{"formula": "Mg16InAl12", "sg": "I-43m", "xc": "r²SCAN", "states at the Fermi level [per eV per atom]": 0.31}
{"formula": "La2Co3Si", "sg": "No. 166", "xc": "r²SCAN", "electrons per atom (filled shells, Si 3p)": 2.9, "band centre from the Fermi level (filled shells, Si 3p) [eV]": -3.54}
{"formula": "NiSiF6", "sg": "No. 163", "xc": "r²SCAN+U", "volume [Å³/atom]": 10}
{"formula": "GdRuCu", "sg": "Imma", "xc": "r²SCAN", "formation energy [eV/atom]": -0.2}